Calculated properties

ZrCu<sub>2</sub>Zn (space group Fm-3m), after r2SCAN structural relaxation by r²SCAN -> v<sub>F</sub> (Fermi-surface average) 6.14 ×10⁵ m/s